r²SCAN gives Ra3Pt2 [No. 166] a net magnetization of 0.00 μ_B/atom.

r²SCAN+rVV10 gives Sb3AsO6 [No. 166] a net magnetization of 0.00 μ_B/atom.

r²SCAN predicts that tricopper phosphide (Cu3P) [No. 194] has a net magnetization of 0.00 μ_B/atom.

r²SCAN predicts that NaAlTe2 [No. 122] has a net magnetization of 0.00 μ_B/atom.

PBEsol gives LuSbTe [P4/nmm] a net magnetization of 0.00 μ_B/atom.

r²SCAN predicts that Li3TaS4 [No. 121] has a net magnetization of 0.00 μ_B/atom.

r²SCAN predicts that Fe3Ge [No. 221] has a net magnetization of 1.95 μ_B/atom. In experiments on Fe3Ge (Pm-3m), the saturation moment per atom is 1.65 μB (cubic).

r²SCAN predicts that Sc3As2S [No. 71] has a net magnetization of 0.00 μ_B/atom.

optB86b-vdW gives Tl3In2F7 [No. 1] a net magnetization of 0.00 μ_B/atom.

PBEsol gives YCI [C2/m] a net magnetization of 0.00 μ_B/atom.

r²SCAN+rVV10 gives Li3TlHgTe3 [No. 25] a net magnetization of 0.00 μ_B/atom.

r²SCAN gives VZnB [No. 63] (remark: the magnetic order is undecided) a net magnetization of 0.15 μ_B/atom.

PBEsol gives PtInTe [No. 216] a net magnetization of 0.00 μ_B/atom.

r²SCAN+rVV10 gives ZrSi [Fm-3m] a net magnetization of 0.00 μ_B/atom.

r²SCAN predicts that BaTe2O5 [P21/c] has a net magnetization of 0.00 μ_B/atom.

r²SCAN predicts that Nb12Ge3Sb [No. 202] has a net magnetization of 0.00 μ_B/atom.